Computed values

rev-vdW-DF2 predicts that OH adsorbate on the Si-terminated (011) surface of PtSi (axis setting b < a < c) precovered with 7.6 O atoms per nm² (surface cell area 1.58 nm²) (remark: the surface itself rearranges; the layer rearranges into a lower form than its reference; may include a further rebuilding of the surface) has an adsorbate net charge from Bader charge analysis of -0.78 e, a change in work function due to adsorption of 0.07 eV and a highest harmonic wavenumber of the adsorbate of 3431 cm^-1. PBEsol on HSE06 geometries predicts that a sulfur dopant on an oxygen site in m-ZrO$_{2}$ (charge -1, spin 1/2, on the O site with 3 Zr at a mean 2.09 Å, about C1 symmetry, nucleus: S with 4 Zr at 2.39 to 3.07 Å and 2 O at 2.69 to 2.72 Å, part of the defect, 2.42 Å from the atom with the most spin) (remark: the isotropic part lacks core polarization) has an isotropic ³³S hyperfine constant of -2.63 MHz and a uniaxial hyperfine constant (A∥ − a)/2 of sulfur-33 of -0.18 MHz. LC-ωPBE-D3(BJ)/SMD//B3LYP-D4 predicts that the breaking of the In-O bond in a cluster model of In$_{2}$O$_{3}$, InF$_{2}$(H$_{2}$O)-OIn(OH)$_{2}$(H$_{2}$O), on reaction with F⁻ in the aqueous phase (explicit solvation by 3 further H2O, 1 mol dm⁻³ etchant, mechanism in which the metal first coordinates the new ligand) (remark: this method missed its lab check; includes the metal's uptake of water; the metal may hold too few waters; forms with a further bridge, which can be much lower, were left out) has a reactant-complex free energy at 25 °C, referenced to the free reactants of -48.8 kJ/mol and a relative free energy of the product complex (PC) at 25 °C, with the sum of the isolated reactants set to zero of -31.2 kJ/mol. r2SCAN+rVV10 gives a shorted capacitor of polar (Pca21) Hf0.5Zr0.5O2 (001) between ZrN(110) electrodes (8 cation planes thick, ordered alloy, rock-salt ZrN strained to fit the film, abrupt single-domain model, polarization counted from cubic fluorite, at the interface that the polarization points toward) (remark: not checked against measurements; the electrode is strained by up to 6.4%; an electrode reconstructed; the film reconstructed here) a number of contacts from film O to electrode Zr, normalized by interface area of 15.1 per nm², a shortest O(film)–Zr(electrode) distance of 2.13 Å, an interatomic distance averaged over O(film)···Zr(electrode) contacts of 2.20 Å, a number of contacts from film Zr to electrode N, normalized by interface area of 7.6 per nm², a shortest Zr(film)–N(electrode) distance of 2.15 Å and an interatomic distance averaged over Zr(film)···N(electrode) contacts of 2.25 Å. transition-state theory on rev-vdW-DF2//r2SCAN+rVV10 gives the etch step (*CH2)SiF(CH3)2 + HCl(g) → *CH3 + SiClF(CH3)2(g) (HCl breaking the last Si-C back bond) on α-cristobalite SiO2(101) with 4.9 single silanols per nm² (1.63 nm² cell) (remark: r2SCAN+rVV10 missed its lab check on barriers) a log10 of the reaction rate per free site in s⁻¹ from the gas phase at 1 Torr and 25 °C of -20.0, a log10 of the reaction rate per free site in s⁻¹ from the gas phase at 1 Torr and 250 °C of -10.4, a log10 of the reaction rate per free site in s⁻¹ from the gas phase at 1 Torr and 600 °C of -5.2, a log₁₀ of the surface reaction rate constant k (s⁻¹) from the adsorbed state at 25 °C of -15.9, a log₁₀ of the surface reaction rate constant k (s⁻¹) from the adsorbed state at 250 °C of -3.9 and a log₁₀ of the surface reaction rate constant k (s⁻¹) from the adsorbed state at 600 °C of 2.5. LDA predicts that the antipolar Pbca phase of ZrO$_{2}$ with 12.5% Ti substitution on the cation sublattice (coherent with the (111) plane of the polar phase at -2% biaxial strain, in its own most stable orientation, one SQS supercell (Zr$_{28}$Ti$_{4}$O$_{64}$)) (remark: not checked against measurements) has a ΔE relative to the polar Pca2_1 film of -16.4 meV per formula unit. transition-state theory on r2SCAN+rVV10 predicts that the reaction Si-H + CH3OH → Si-OCH3 + H2 of one molecule with one Si-H bond in hydrogenated a-Si containing 10 atomic percent hydrogen (represented by H$_{12}$Si$_{108}$) (at one typical 1.49 Å bond, attacked Si bonded to 1 H and 3 Si, leaving H bonded to 1 Si) (remark: not checked against measurements; a learned potential made the glass; may be several orders of magnitude too high; no tunnelling or back reaction) has a log₁₀ k (k in s⁻¹, from the reactant complex, 25 °C) of -24.1. HISS predicts that a substitutional aluminum dopant next to a substitutional indium dopant in alpha-Ge (spin-polarized, total moment 0 μB at charge state 0 and 1 μB at charge state -1) (remark: the pair isn't bound at some charges; such barriers missed their lab check, and real ones can be far lower) has a Marcus barrier height for electron trapping at the defect with charge 0 of 0.56 eV and a non-radiative hole-capture barrier by Marcus theory, starting from charge state -1 of 0.00 eV. HSE06 predicts that a substitutional titanium dopant in cubic diamond (C) (charge +1, spin 1/2, about C1 symmetry, nucleus: C with 4 C at 1.52 to 1.55 Å, 3.86 Å from the atom with the most spin, the higher in isotropic coupling's size of 2 such) has a smallest-magnitude principal value of the ¹³C hyperfine tensor of 11.7 MHz, a principal ¹³C hyperfine coupling constant of intermediate magnitude of 11.8 MHz, a largest-magnitude principal component of the carbon-13 HFC tensor of 26.1 MHz and a core-polarization contribution to the ¹³C isotropic hyperfine coupling constant of -4.75 MHz. rev-vdW-DF2 gives the splitting of adsorbed RuH$_{2}$(PF$_{3}$)$_{4}$ into adsorbed RuH(PF$_{3}$)$_{4}$ and one hydrogen adatom on Al-terminated RuAl(100) with aluminum predeposited at an areal density of 14.9 atoms/nm² (surface cell area 1.61 nm²) (remark: this method missed its lab check on clean surfaces' barriers; the layer is metastable) a forward activation barrier from the adsorbed reactant of 0.25 eV and an E$_{TS}$ relative to the gas-phase reactant of -0.38 eV. HSE06 gives nickel diffusing interstitially in Si$_{2}$N$_{2}$O (space group Cmc2$_{1}$) (path: the lowest for long-range travel along one line, charge 0) (remark: not checked against measurements) a migration energy ΔE$_{m}$ of 0.61 eV. ωB97X-D3(BJ) predicts that the gas-phase reaction of TaBr$_{5}$ with Al(N(CH$_{3}$)$_{2}$)3 giving Ta(N(CH$_{3}$)$_{2}$)Br$_{4}$ and Al(N(CH$_{3}$)$_{2}$)2Br by ligand exchange has a Δ$_{r}$S(298 K, 1 bar) of 31.8 J/(mol K) and a ΔZPE of reaction of 1.7 kJ/mol. ωB97M-V//ωB97X-D3(BJ) predicts that gaseous TeCl(NiPr2) (name: chloro(diisopropylamido)tellurium) has a negative-ion energy change on relaxing from the neutral's geometry of -1.23 eV. r2SCAN predicts that a Ga atom (bonded to 4 O at 1.84 to 1.89 Å) (the highest in coupling of 3 such) in amorphous In-Ga oxide (In:Ga = 1:5) (defect-free, quenched sample 3) (remark: such values missed their lab check; a learned potential made the glass) has a NQCC C_Q for Ga-71 of 12.7 MHz and a η$_{Q}$ of 0.34. r2SCAN ΔSCF on r2SCAN+rVV10 geometries gives a C atom (bonded to 2 H, C and S) of intact adsorbed EtSH on a-Ta$_{2}$O$_{5}$ (4.7 OH/nm²) (surface coverage 0.79 nm⁻²) (remark: not checked against measurements; one small patch, and a learned potential made the glass; the surface is metastable, as it has a lower form) a C 1s chemical shift relative to C bonded to 2 H, C and S in gas-phase ethyl mercaptan of -1.06 eV, an initial-state part of the C 1s shift (relative to C bonded to 2 H, C and S in gaseous EtSH) of 0.23 eV and a final-state (screening) part of the C 1s shift (relative to C bonded to 2 H, C and S in gaseous EtSH) of -1.29 eV. G0W0 from r2SCAN + r2SCAN relaxation energies predicts that an iridium dopant on a tantalum site in anosovite-type Ta$_{3}$N$_{5}$ (8f Wyckoff site, 6 N neighbours, mean distance 2.09 Å) (remark: spin-orbit coupling matters here, and is left out; less sure for a partly filled d or f shell; not converged with the cell's size; not checked against measurements) has a (3+/+) charge transition level above the VBM of 0.66 eV and a (−/2−) charge transition level above the VBM of 1.42 eV.